Simulation summary

Ca₃SbBr₃ (Pm3̄m, No. 221) by mBEEF -> calculated band gap 2.30 eV
MnNi₅Zn₆ (001) (Immm, No. 71), 16.9 Å slab by HISS -> calculated band gap 0.00 eV
Ta₂W₂S₇Se (Cm, No. 8), two-dimensional crystal, thickness 1 layer by DFT (LDA) (remark: doubtful: the gap is so narrow that the bands may be crossed or inverted) -> calculated band gap 0.11 eV
Rh₈Ni (110) (I4/mmm, No. 139), 16.9 Å slab by DFT-HSE06 -> calculated band gap 0.00 eV
BaPt4B4 (I4/m), (001) surface, 7.0 Å film by DFT-r2SCAN -> calculated band gap 0.00 eV
Ag₂TeI₄ (100) (I4/m, No. 87), 4.0 Å slab by N12-SX -> calculated band gap 0.00 eV
Ni₃Co (P6₃/mmc, No. 194) by r²SCAN+rVV10 -> calculated band gap 0.00 eV
ZrRhCuIn (110) (F4̄3m, No. 216), 11.3 Å slab by r²SCAN+D3(BJ) -> calculated band gap 0.00 eV
SrAgBi (110) (F4̄3m, No. 216), 10.0 Å slab by DFT-HSE06 -> calculated band gap 0.61 eV
V₃Mo₃Si₂ (101̄0) (R32, No. 155), 3.9 Å slab by DFT-HSE06 -> calculated band gap 0.00 eV
FeIrB, (100) slab, film thickness ~8 Å, plane indexed on the ordered lattice, Ru replacing the outermost Fe atoms by DFT-r2SCAN -> calculated band gap 0.00 eV
Ir₃Ni, (100) slab, ca. 8 Å thick, outermost iridium exchanged for platinum by DFT-PBEsol -> calculated band gap 0.00 eV
KAgReBrCl₅ (P1, No. 1) by r²SCANh (remark: doubtful) -> calculated band gap 2.40 eV
RbAg₃Te₂ (110) (C2/m, No. 12), 8.7 Å slab by HISS+SOC -> calculated band gap 1.64 eV
CdHg₅S₂Se₂Te₂ (C2, No. 5) by PBE0 -> calculated band gap 0.59 eV
Cu₄Si₂Te₃Se₃ (P1, No. 1) by DFT-HSE06 -> calculated band gap 1.20 eV
RuWO₅ (100) (Pmma, No. 51), 5.8 Å slab by HSE03 -> calculated band gap 0.00 eV
MoPt₂ (110) (Immm, No. 71), 11.3 Å slab by DFT-HSE06 -> calculated band gap 0.00 eV
strontium monogermanide (SrGe), (001) slab, ca. 10 Å thick, outermost strontium exchanged for calcium by DFT-HSE06 -> calculated band gap 0.00 eV
MoCu (110) (P4/mmm, No. 123), 5.4 Å slab by r²SCAN+rVV10 -> calculated band gap 0.00 eV
MgSc₂Au₂ (P4/mbm, No. 127) by DFT-r2SCAN -> calculated band gap 0.00 eV
KNa₂P (100) (Pmmn, No. 59), 9.8 Å slab by HSE12 -> calculated band gap 0.88 eV
IrGeSe (P2₁, No. 4) by HSE12s -> calculated band gap 1.32 eV
Ag₃ZnIn₈ (Pm3̄m, No. 221) by DFT-HSE06 -> calculated band gap 0.00 eV
CsNa₂F₃ (010) (Immm, No. 71), 9.1 Å slab by DFT-HSE06 -> calculated band gap 6.75 eV
Ga2PSb (P3m1), (11-20) surface, 6.1 Å film by HSE12+SOC -> calculated band gap 1.33 eV
CdZn₄S₃Te₂ (100) (Imm2, No. 44), 8.1 Å slab by DFT-HSE06 -> calculated band gap 2.36 eV
Ti₄Nb₂CN₅ (C2/m, No. 12) by DFT-r2SCAN -> calculated band gap 0.00 eV
NiAu₂In, (100) slab, approximately 8 Å in thickness, {110}-oriented in the parent tetragonal frame, aluminum in place of the outermost indium by HSEsol -> calculated band gap 0.00 eV
ZrTiZnGa (100) (I4̄m2, No. 119), 4.1 Å slab by DFT-HSE06 -> calculated band gap 0.00 eV
Ga₃Al₂P₄Sb (010) (Imm2, No. 44), 4.0 Å slab by DFT-HSE06 -> calculated band gap 1.69 eV
RuNi₄Ga₅ (110) (P4/mmm, No. 123), 6.2 Å slab by r²SCAN-L -> calculated band gap 0.00 eV